DFT results

With r²SCAN, we obtain for P substituting for Co at the coincidence interface of Si-terminated CoSi2(111) with Ti(0001) (1 solute per 0.86 nm², 7:12 surface unit cell match, twist angle 10.9°, Ti strain -2.2% and -2.2%) (remark: not checked against measurements; an idealized interface, with no sites tried inside the Ti; the partner has distorted; the host has moments that may be an artifact; the interface was relaxed in a higher electronic state) a segregation energy from a substitutional site in bulk CoSi2 (negative if bound) (most stable site) of -0.05 eV.
Calculations on Ti_Si at the CoSi₂(111)/β-Si₃N₄(0001) coincidence interface (Si-terminated CoSi₂) (areal solute density 1/0.49 nm⁻², commensurate 4:1 surface cells, θ = 0°, ε(Si₃N₄) = -1.2%, -1.2%) with GGA-PBEsol (remark: not checked against measurements; an idealized interface, with no sites tried inside the Si3N4) yield a segregation energy from a substitutional site in bulk CoSi2 (negative if bound) (most stable site) of -0.19 eV.
With r²SCAN, we obtain for manganese substituted for silicon at the Σ11 (113)[1-10] symmetrical tilt grain boundary in fluorite-structured CoSi₂ (on the most open Si site of the GB, 1 solute/0.94 nm²) (remark: not checked against measurements) a segregation energy from a substitutional site in bulk CoSi2 (negative if bound) of -0.53 eV.
Calculations on Al substituting for Co at the coincidence interface of Si-terminated CoSi2(111) with Ru(0001) (substituting for Co 1.4 Å from the interface plane, one solute atom per 0.86 nm², matched at 7:13 surface cells, rotated by 5.2°, Ru strained by 2% and 2%) with r²SCAN (remark: not checked against measurements; an idealized interface, with no sites tried inside the Ru) yield a segregation energy from a substitutional site in bulk CoSi2 (negative if bound) of -0.64 eV.
Calculations on P replacing Si at the coincidence-lattice interface between Si-terminated CoSi₂(111) and N-terminated TaN(0001) in the WC structure (Si replaced by a solute atom 0.9 Å from the interface, coverage one solute per 0.86 nm², 7 and 12 surface cells matched, relative rotation 10.9°, TaN strained -2.2% and -2.2%) with r²SCAN (remark: not checked against measurements; an idealized interface, with no sites tried inside the TaN; a lower structure may exist; the clean interface may be only metastable) yield a segregation energy from a substitutional site in bulk CoSi2 (negative if bound) of -0.07 eV.
With r²SCAN, we obtain for Co substituting for Si at the coincidence interface of Si-terminated CoSi2(111) with N-terminated wurtzite AlN(000-1) (antisite defect on an Si site 3.2 Å off the interface plane, 1 antisite per 1.10 nm², 9:13 surface-cell ratio, 13.9° in-plane rotation, AlN under 0.7% and 0.7% strain) (remark: not checked against measurements; an idealized interface, with no sites tried inside the AlN; the antisite atom relaxes over 1 Å off that site) a segregation energy from a substitutional site in bulk CoSi2 (negative if bound) of -0.62 eV.
Calculations on Al replacing Si at the coincidence interface between Si-terminated CoSi₂(111) and Si-terminated 3C-SiC(111) (substitutional at the Si site under greatest compression, 1.10 nm² per solute, 9:13 supercell matching, rotation 13.9°, in-plane strain in SiC of 1.5% and 1.5%) with r²SCAN (remark: not checked against measurements; an idealized interface, with no sites tried inside the SiC) yield a segregation energy from a substitutional site in bulk CoSi2 (negative if bound) of 0.02 eV.